formula; case; theory; remark; result
reaction CoCp2(g) + 20 H2O(g) → Co(s) + 10 CO2(g) + 25 H2(g); -; rev-vdW-DF2; this method missed its lab check, putting depositions too far uphill; "reaction energy (electronic) 7.46 eV; reaction Gibbs energy at 200 °C with all gaseous species at partial pressures of 1 bar -3.69 eV; reaction Gibbs energy at 300 °C with all gaseous species at partial pressures of 1 bar -5.12 eV; reaction Gibbs energy at 400 °C with all gaseous species at partial pressures of 1 bar -6.62 eV"
orthorhombic Hf₀.₅Zr₀.₅O₂(100) slab supported on non-crystalline SiO₂; "O atom (bonded to 1 Si at 1.61 Å, 1 Zr at 2.17 Å and 1 Hf at 2.49 Å; 2.9 Å from the defect's centre; 0.2 Å into the amorphous SiO2 from the interface) at an O vacancy with added Cl (charge 0; spin moment 1 μB; 0.6 Å into the orthorhombic Hf0.5Zr0.5O2 from the interface) in a stack"; r2SCAN ΔSCF on HSE06 geometries; "atoms' shifts narrowly missed their lab check; one small model of the interface; the alloy is an ordered stand-in; the mean of any spin-split line"; ΔEB(O 1s) relative to the same atom in the defect-free system -0.25 eV
O vacancy with added F near the amorphous Al₂O₃/amorphous SiO₂ interface; 0.5 Å into the amorphous Al2O3 from interface 2; DFT-r2SCAN; "one site in one model; includes a wider rearrangement of the stack; a lower structure may be missing; not checked against measurements"; "passivation energy with respect to molecular F₂ for EF at midgap of amorphous Al₂O₃ (exothermic < 0) -5.66 eV; reaction energy for passivating the defect with HF and liberating 1/2 H₂, Fermi level at the middle of the amorphous Al₂O₃ band gap (exothermic negative) -2.85 eV"
amorphous gallium zinc oxide with an atomic Ga:Zn ratio of 2:1; Ga atom (bonded to 4 O at 1.82 to 1.91 Å) (the higher in coupling of 2 such), defect-free, quenched sample 8; r2SCAN with semicore states; "such values missed their lab check; a learned potential made the glass"; C_Q (e²qQ/h) of ⁷¹Ga 20.0 MHz